First-principles data

According to transition-state theory on r²SCAN+rVV10, the reaction [C5H4N]* + Ru(PhEt)(Et-chd) → [C5H4N]Ru(PhEt)* + Et-chd (Ru(PhEt)(Et-chd) = (1-ethyl-1,4-cyclohexadiene)(ethylbenzene)ruthenium) at a full inhibitor layer of pyridine (bound by pyridine → C5H4N* + ½ H2; 4.7 per nm²) on bare Cu(111) slab (in-plane cell area 1.48 nm², pressure of the gas 10 Pa) (remark: not checked against measurements; a surface atom is drawn up, over an unknown barrier; from a constrained structure, not a true saddle; the final products' energy is unknown; with estimated vibrations) has a log10 of the site-normalized net reaction rate in s⁻¹ at 150 °C, with competing channels neglected of -36.8, a log10 of the site-normalized net reaction rate in s⁻¹ at 250 °C, with competing channels neglected of -29.7 and a log10 of the site-normalized net reaction rate in s⁻¹ at 350 °C, with competing channels neglected of -24.8.
According to transition-state theory on r²SCAN+rVV10, the reaction Hf(MeCp)2Me2 → Hf(MeCp)Me2* + MeCp* (Hf(MeCp)2Me2 = dimethylbis(methylcyclopentadienyl)hafnium) at a full inhibitor layer of aniline (bound by aniline → C6H6N* + ½ H2; 1.9 per nm²), less one molecule per cell, on bare Ru(0001) slab (in-plane cell area 1.57 nm², pressure of the gas 10 Pa) (remark: not checked against measurements; from a constrained structure, not a true saddle; other bonds change too; the product can fall back, so it assumes a further step that takes 1 s; with estimated vibrations) has a log10 of the site-normalized net reaction rate in s⁻¹ at 150 °C, with competing channels neglected of 1.7, a log10 of the site-normalized net reaction rate in s⁻¹ at 250 °C, with competing channels neglected of 1.5 and a log10 of the site-normalized net reaction rate in s⁻¹ at 350 °C, with competing channels neglected of 1.4.
According to transition-state theory on optB88-vdW//r²SCAN+rVV10, the reaction O-[C3H9Si]* + Co(iPr-amd)2 → O-Co(iPr-amd)* + [C3H9Si]iPr-amd (Co(iPr-amd)2 = bis(N,N'-diisopropylacetamidinato)cobalt) at a full inhibitor layer of (dimethylamino)trimethylsilane (bound by SiMe3(NMe2) + H* → SiC3H9* + C2H7N; 2.8 per nm²), less one molecule per cell, on non-crystalline SiO2 with 4.1 surface OH groups per square nanometer (in-plane cell area 1.45 nm², pressure of the gas 10 Pa) (remark: not checked against measurements; a higher saddle may lie on the way; an unconfirmed saddle; one patch of a glass that a learned potential made; the separated products may be too high; the slab has a lower form; with estimated vibrations) has a log10 of the site-normalized net reaction rate in s⁻¹ at 150 °C, with competing channels neglected of -32.3, a log10 of the site-normalized net reaction rate in s⁻¹ at 250 °C, with competing channels neglected of -27.1 and a log10 of the site-normalized net reaction rate in s⁻¹ at 350 °C, with competing channels neglected of -23.5.
According to transition-state theory on rev-vdW-DF2//r²SCAN+rVV10, the reaction [C5H7O2]* + Mo(CO)6 → [C5H7O2]Mo(CO)5* + CO at a full inhibitor layer of acetylacetone (enol) (bound by Hacac → C5H7O2* + ½ H2; 3.4 per nm²) on bare TiN(100) (1.78 nm² cell, gas at 10 Pa) (remark: not checked against measurements; from a constrained structure, not a true saddle; its electronic state is in doubt; the final products' energy is unknown; with estimated vibrations) has a log10 of the site-normalized net reaction rate in s⁻¹ at 150 °C, with competing channels neglected of -49.8, a log10 of the site-normalized net reaction rate in s⁻¹ at 250 °C, with competing channels neglected of -40.7 and a log10 of the site-normalized net reaction rate in s⁻¹ at 350 °C, with competing channels neglected of -34.4.
At the transition-state theory on r²SCAN+rVV10 level, the reaction Hf(MeCp)2Me(OMe) → Hf(MeCp)2(OMe)* + Me* (Hf(MeCp)2Me(OMe) = methoxo(methyl)bis(methylcyclopentadienyl)hafnium) at a full inhibitor layer of aniline (bound by aniline → C6H6N* + ½ H2; 2.7 per nm²), less one molecule per cell, on bare W(110) (1.48 nm² cell, gas at 10 Pa) (remark: not checked against measurements; a lower path may exist; a product has no bond to the surface, and might desorb; an unconfirmed saddle; the product can fall back, so it assumes a further step that takes 1 s; with estimated vibrations) shows a log10 of the site-normalized net reaction rate in s⁻¹ at 150 °C, with competing channels neglected of -5.5, a log10 of the site-normalized net reaction rate in s⁻¹ at 250 °C, with competing channels neglected of -7.8 and a log10 of the site-normalized net reaction rate in s⁻¹ at 350 °C, with competing channels neglected of -9.3.
According to transition-state theory on ωB97M-V//r²SCAN+rVV10, the reaction HfCl4 → HfCl3* + Cl* at a full inhibitor layer of phenylphosphonic acid (bound by PhPO3H2 + OH* → PC6H5O3* + H* + H2O; 3.3 per nm²), less one molecule per cell, on non-crystalline HfO2 with 6.7 surface OH groups per square nanometer (in-plane cell area 1.19 nm², pressure of the gas 10 Pa) (remark: not checked against measurements; in the adsorbed product the ligand only bridges to the surface; one patch of a glass that a learned potential made; the product can fall back, so it assumes a further step that takes 1 s; with estimated vibrations) has a log10 of the site-normalized net reaction rate in s⁻¹ at 150 °C, with competing channels neglected of -5.6, a log10 of the site-normalized net reaction rate in s⁻¹ at 250 °C, with competing channels neglected of -4.5 and a log10 of the site-normalized net reaction rate in s⁻¹ at 350 °C, with competing channels neglected of -3.8.
At the transition-state theory on rev-vdW-DF2//r²SCAN+rVV10 level, the reaction [C12H28NSi]* + Mo(CO)6 → [C12H28NSi]Mo(CO)5* + CO at a full inhibitor layer of (dimethylamino)dimethyl(octyl)silane (bound by SiMe2(nOct)(NMe2) → SiC12H28N* + ½ H2; 2.6 per nm²) on bare Mo(110) (1.54 nm² cell, gas at 10 Pa) (remark: not checked against measurements; from a constrained structure, not a true saddle; its electronic state is in doubt; with estimated vibrations) shows a log10 of the site-normalized net reaction rate in s⁻¹ at 150 °C, with competing channels neglected of -17.4, a log10 of the site-normalized net reaction rate in s⁻¹ at 250 °C, with competing channels neglected of -14.8 and a log10 of the site-normalized net reaction rate in s⁻¹ at 350 °C, with competing channels neglected of -13.0.